Computed values

When AgTlGeF₆ (#149) ((0001) plane strained biaxially by -3%) is calculated with PBEsol (remark: without LO-TO splitting), the highest optical phonon frequency at Γ is 571 1/cm.
We ran PBEsol on GdSeF (#129) (with the lattice vectors of GdSF) and found that its mean nearest-neighbour distance is 2.553 Å and its mean bond length between the Se site and its 13 nearest neighbours is 3.064 Å.